We ran rev-vdW-DF2 on AlH2(CH3O) adsorbed on Al-terminated D023-ZrAl3(110) (remark: this method missed its lab check on binding energies) and found that its harmonic free energy of adsorption at 10 Pa and 200 °C is -1.16 eV, its harmonic free energy of adsorption at 10 Pa and 300 °C is -0.89 eV and its harmonic free energy of adsorption at 10 Pa and 400 °C is -0.62 eV. We ran DFT (PBEsol) on a single Pd adatom on bare rutile TiO2(110) (unreacted with the surface) (remark: the same calculation in r2SCAN+rVV10 missed its lab check; depends on the slab's thickness) and found that its energy required to remove the adatom from the surface to vacuum as a free atom is 1.86 eV. When HfO2 in the monoclinic P21/c structure, Mg content 3.12% of cation sites, oxygen-vacancy content 1.56% compensating and 1.56% uncompensated, per oxygen site (stress-free, one quasi-random Hf31MgO62 cell) is calculated with r2SCAN meta-GGA (remark: not checked against measurements), the energy relative to the polar orthorhombic Pca2_1 phase is -54.3 meV per formula unit. When the reaction O-H* + O-ZnCl* → (O)2Zn* + HCl (later ligand exchange; following O-H* + ZnCl2 → O-ZnCl* + HCl; the grafted Zn is bonded to one O and one OH of the surface) on hydroxylated wurtzite ZnO(0001), with 5.6 bridging OH per nm² (1.08 nm² cell) is calculated with r2SCAN+rVV10 (remark: the polar slab has an unscreened field), the final-state Zn–O bond length (new bond) is 1.75 Å. We ran ωB97X-D3(BJ) on the precursor complex of the gas-phase O-atom transfer RuCl2(CO)2 + N2O → RuOCl2(CO)2 + N2 (singlet) and found that its relative entropy at 298 K and 1 bar (vs. separated reactants) is -137.9 J/(mol K) and its q_Hirshfeld (first reactant fragment) is -0.15 e. We ran r2SCAN meta-GGA on TaC [Fm-3m] (in shear on (110) along [1-10], other stresses relaxed) (remark: past the first instability in r2SCAN) and found that its lowest phonon frequency at 10.5% shear strain (small-supercell wavevectors, translational modes excluded, negative if imaginary) is -1.63 THz and its lowest phonon frequency at 17.5% shear strain (small-supercell wavevectors, translational modes excluded, negative if imaginary) is -4.32 THz. When the Sc_Zr–N_O complex in monoclinic ZrO2 [P21/c, No. 14] (charge +1, spin 1/2, on the O site with 3 Zr at a mean 2.09 Å, about C1 symmetry, nucleus: O with 3 Zr at 2.06 to 2.13 Å, 2.75 Å from the atom with the most spin) is calculated with r2SCAN on HSE06 geometries (remark: in a test radical the isotropic part was over 25% off the all-electron value), the isotropic hyperfine parameter a for ¹⁷O is -9.91 MHz and the ¹⁷O anisotropic hfi parameter (A∥ − a)/2 is -4.88 MHz. We ran r2SCAN meta-GGA on an O atom (bonded to 2 Ga and 1 Zn; 3.22 Å from the defect) at an O vacancy (charge 0; the missing O was bonded to 2 In, 1 Ga and 1 Zn; nearest metals In at 1.7 Å, Ga at 1.8 Å, Zn at 2.2 Å, In at 2.4 Å and In at 3.4 Å) in amorphous phase of In-Ga-Zn-O with 3:2:1 cation stoichiometry (remark: not checked against measurements; a learned potential made the glass; with the core hole its sign may differ) and found that its O 1s XPS binding energy shift (initial-state approximation) referenced to the mean of all O sites in the defect-free film is 0.67 eV and its O 1s BE shift (initial state only, same atom, defective minus pristine) is 0.38 eV. When the Zn_La defect in hexagonal La2O3 [P-3m1, No. 164] (charge +2, spin 3/2, about C3v symmetry, nucleus: Zn with 4 O at 2.00 to 2.06 Å, part of the defect, 3.36 Å from the atom with the most spin) is calculated with DD-PBE0 on HSE06 geometries (remark: a lower, rearranged state exists; the ground state is unsure; the isotropic part lacks core polarization), the isotropic hyperfine coupling constant of ⁶⁷Zn is -2.02 MHz and the ⁶⁷Zn anisotropic hyperfine constant b (A∥ = a + 2b) is 0.04 MHz. When gaseous NiH(dmap) (dmap: 1-dimethylamino-2-propoxide) is calculated with ωB97X-D3(BJ), the dipole moment is 4.65 D. When the Na_Al defect in sapphire (Al2O3) (charge -2, C3 symmetry) is calculated with HSE06 at r2SCAN's lattice, the mean Na–O distance (defect Na to 3 O neighbours) is 2.030 Å. We ran r2SCAN meta-GGA on an O atom (bonded to 2 Ga and 2 Zn; 2.70 Å from the defect) at an O vacancy holding two H (charge 0; as two H on metals; the missing O was bonded to 2 Ga and 1 Zn; nearest metals Ga at 1.7 Å, Ga at 1.9 Å, Zn at 2.0 Å, Zn at 3.0 Å and Ga at 3.1 Å) in amorphous oxide of Ga and Zn in the atomic ratio 2:1 (remark: such values missed their lab check; a learned potential made the glass) and found that its ¹⁷O NMR quadrupolar coupling parameter C_Q is -4.17 MHz and its quadrupolar asymmetry parameter η_Q is 0.49. We ran r2SCAN-D4//ωB97X-D3(BJ) on gas-phase ligand exchange between NbH3Cl2 and SiH4 to form NbH4Cl and SiH3Cl (remark: not checked against measurements; the saddle lies below the separated products) and found that its H(TS) − H(separated reactants) at 298 K on the singlet (S = 0) surface is 67.0 kJ mol⁻¹. When the reactant complex of the gas-phase ligand exchange RuHF4 + AlH3 → RuH2F3 + AlH2F (quartet) is calculated with ωB97X-D3(BJ) (ωB97X-V for some structures), the relative entropy at 298 K and 1 bar (vs. separated reactants) is -128.8 J/(mol K). When the reaction TiCl4 → TiCl3* + Cl* (dissociative adsorption) on bare GaN(10-10) (0.99 nm² cell) is calculated with RPBE//r2SCAN+rVV10 (remark: r2SCAN+rVV10 missed its lab check on barriers; a higher saddle may lie on the way; other bonds change too; the saddle covers only a later part of the step; the saddle covers only part of the step), the reverse barrier height is 0.25 eV. When solid Zn4(C5H9O)4(Et)4 (C5H9O has SMILES [O-]CC1CCC1) (molecular crystal, space group I41/a, 2 formula units per primitive cell) is calculated with PBE0-D4//rev-vdW-DF2 (remark: the same calculation in rev-vdW-DF2 missed its lab check on differences between like compounds; melting and decomposition are ignored; this method overstates metal-organics' vapor pressures, on average over tenfold), the log10 VP (Pa, 25 °C) is -5.9, the log10 VP (Pa, 175 °C) is 3.4, the log10 VP (Pa, 225 °C) is 5.2, the log10 VP (Pa, 275 °C) is 6.7 and the solid–vapour equilibrium temperature at 1 Torr is 419 K. When a Ga atom (bonded to 4 O; to 5 O without the defect; 1.84 Å from the defect) at an O vacancy (charge 0; the missing O was bonded to 3 In and 1 Ga; nearest metals In at 1.5 Å, Ga at 1.8 Å, In at 2.3 Å, In at 2.4 Å and Zn at 3.0 Å) in amorphous phase of In-Ga-Zn-O with 3:1:2 cation stoichiometry is calculated with LAK on r2SCAN geometries (remark: such values missed their lab check; a learned potential made the glass; it may ionize in a larger cell; the sign means little, as η is near 1), the quadrupole interaction constant C_Q of the ⁷¹Ga nucleus is -13.8 MHz. We ran PBE0-D3(BJ)/SMD//B3LYP-D4 on the aqueous oxidation of the Ge-Ge bond of GeH3-GeH3 (a cluster model of germanium) by peracetic acid with HF (3 further explicit waters, etchant at 1 mol/L, its parts already together, one-step oxidation) (remark: this method missed its lab check; the change with temperature is unreliable; B3LYP-D4 and ωB97M-V disagree, so the saddle may be misplaced; ωB97M-V's barriers for Ge and SiGe are far above those from measured etch rates) and found that its log10 of the per-bond transition state theory rate in s⁻¹ at 80 °C with 1 M preformed etchant complex is -8.4. We ran G0W0 from r2SCAN + r2SCAN relaxation energies on the Nb_Al defect in ordered Sc0.125Al0.875N [Cm, No. 8] (an ordered alloy, on the 2a site with 4 N neighbours at a mean 1.91 Å) (remark: less sure for a partly filled d or f shell; a charge may not be stable; the host's gap may be too narrow; not converged with the cell's size; not checked against measurements) and found that its (2-/-) defect level above the top of the valence band is 5.70 eV. When an ordered monolayer of the carboxylic acid C9H18O2 (R-COOH → RCOO* + H*, R = octyl, H* on a surface anion) on uncoated AlN(10-10) substrate is calculated with rev-vdW-DF2 (remark: this kind of calculation missed its lab check), the most favourable monolayer density in terms of energy per molecule (of 2.59, 3.24 and 4.32) is 3.24 molecules/nm². When Sr on Hf's site next to W on Hf's site in HfZrO4 [Pc] (polar orthorhombic phase, Hf and Zr in alternate (001) planes, charge -2, spin 1, about C1 symmetry, nucleus: O with 1 W at 2.07 Å, 1 Hf at 2.13 Å and 1 Zr at 2.15 Å, 2.07 Å from the atom with the most spin) is calculated with HSE06 hybrid DFT (remark: the sign means little, as η is near 1), the ¹⁷O C_Q is 2.71 MHz and the electric field gradient asymmetry parameter is 0.93. We ran HSE06 on r2SCAN geometries on a Ga atom (bonded to 4 O; 2.76 Å from the defect) at an O vacancy (charge +2; the missing O was bonded to 3 Ga; nearest metals Ga at 1.7 Å, Ga at 2.0 Å, Ga at 2.8 Å, Ga at 3.3 Å and Ga at 3.3 Å) in glassy Ga2O3 (remark: such values missed their lab check; a learned potential made the glass; includes a lasting rearrangement of the glass) and found that its quadrupole interaction constant C_Q of the ⁷¹Ga nucleus is 23.2 MHz. When single H atom on RuSi (CsCl type) (110) terminated by both Ru and Si, with 3.1 preadsorbed Cl per nm² (0.97 nm² cell) is calculated with r2SCAN+rVV10//rev-vdW-DF2 (remark: the same calculation in rev-vdW-DF2 missed its lab check on clean surfaces), the ΔE_f (vs. H2(g)) is -0.34 eV and the adsorption energy difference from the bare surface (positive if weaker) is -0.06 eV. We ran PBEsol on rescaled r2SCAN geometries on P_i migration in TiC [Fm-3m, No. 225] (at rest P takes a site of C and pushes that atom out) (remark: not checked against measurements; the lowest interstitial has a host atom off its site, which may take a high barrier to reach; in the undisturbed crystal it would dissolve less, bind to vacancies more strongly and perhaps move faster; a lower path may have been missed; reaching this path from the most stable site may cost more) and found that its migration barrier for 3D diffusion without ZPE correction is 3.71 eV and its 3D diffusion barrier with r2SCAN zero-point correction is 3.71 eV. We ran HSE06 on r2SCAN+rVV10 geometries on Gd:Hf0.75Zr0.25O2 in the antipolar Pbca phase, 12.5 cation% Gd, with compensating V_O on 3.12% of O sites (stress-free, one quasi-random Hf21Zr7Gd4O62 cell) (remark: not checked against measurements; 4f levels left out) and found that its energy of the highest filled state with respect to the polar Pca2_1 phase's, with the anions as the alignment reference is -0.06 eV and its CBM position referenced to the CBM of the polar Pca21 phase, using anion alignment is -0.05 eV. We ran HSEsol on the Au_Si defect in α-quartz SiO2 [P3221, No. 154] (in its lowest form at each charge) (remark: not checked against measurements) and found that its Ω_rel for q = +1 with E_F at the valence-band maximum is 19.5 Å³ and its relaxation volume for q = +1, E_F at the CBM is 36.2 Å³. We ran r2SCAN meta-GGA on a Si₂Ge≡Si• centre near the interface of SiO2 on Si0.75Ge0.25(110) pseudomorphically strained to Si (0.8 Å into the Si0.75Ge0.25 from interface 2, total charge +1, reaction: Si-H + H in a bond of the channel → bare Si + H2) (remark: one path at one site in one model; the same calculation in HSE06 missed its lab check) and found that its ΔE of the transition state vs. lone neutral DB, free H2 and one hole at E_VBM(Si0.75Ge0.25) is 0.97 eV and its final-state energy E_FS measured from the separated neutral dangling bond, gas-phase H2 and hole at the top of the Si0.75Ge0.25 valence band is 0.36 eV. We ran r2SCAN on r2SCAN+rVV10 geometries on intact adsorbed Ir(acac)3 on clean Ir(111) (coverage 0.63 per nm²) and found that its Φ (with adsorbate) is 3.81 eV. We ran r2SCAN+rVV10//rev-vdW-DF2 on splitting of Ti(CH3)2* into Ti(CH3)* + CH3* on the mixed silicon/titanium-terminated Ti5Si3(0001) surface (remark: this method puts whole depositions too far uphill; run without spin, with rev-vdW-DF2's change with spin added; the program warned about an electronic state) and found that its ΔE_rxn (species adsorbed separately) is -0.57 eV. When the reaction Cu* + Cl* + 2 PEt3(g) → Cu vacancy + CuCl(PEt3)2(g) at a top Cu atom (originally bonded to 3 Cl) on CuCl (110) surface (1.60 nm² cell) is calculated with HSE06-D3(BJ)//r2SCAN+rVV10 (remark: not checked against measurements; the whole slab distorted, so it may not be the real surface), the net reaction energy per atom removed is -0.44 eV. We ran r2SCAN meta-GGA on lithium diffusing by the vacancy mechanism in Ru2Al3 [I4/mmm, No. 139] (on Ru's site, paired with a vacancy of Ru) and found that its Li magnetic moment in the lowest-energy configuration is 0 μB, its defect relaxation volume in the ground state is 1.7 Å³, its shortest Li-Al distance in the lowest-energy state is 2.63 Å and its shortest Li-Ru distance in the lowest-energy state is 3.05 Å. We ran r2SCAN meta-GGA on an O atom (bonded to 3 Ga; 3.66 Å from the defect) at an O vacancy (charge +2; the missing O was bonded to 1 In and 2 Ga; nearest metals Ga at 2.1 Å, In at 2.1 Å, Ga at 2.2 Å, Ga at 2.6 Å and Ga at 3.4 Å) in amorphous oxide of In and Ga in the atomic ratio 1:2 (remark: not checked against measurements; a learned potential made the glass; without the cell's charged background, about 0.2 eV higher per unit of positive charge; with the core hole its sign may differ) and found that its O 1s XPS binding energy shift (initial-state approximation) referenced to the mean of all O sites in the defect-free film is 0.47 eV and its O 1s BE shift (initial state only, same atom, defective minus pristine) is 0.00 eV.